| crystal | case | functional | remark | thermodynamic transition level ε(+2/0) referenced to the valence band maximum of monoclinic HfO2 [eV] | thermodynamic transition level ε(0/-1) referenced to the valence band maximum of monoclinic HfO2 [eV] |
|---|---|---|---|---|---|
| O vacancy near the interface between monoclinic HfO2(001) and amorphous SiO2, HfO2 on top | z = 0.6 Å into amorphous SiO2, with z = 0 at interface 1 | TASK | one site in one model; the same calculation in HSE06 missed its lab check | 3.74 | 4.99 |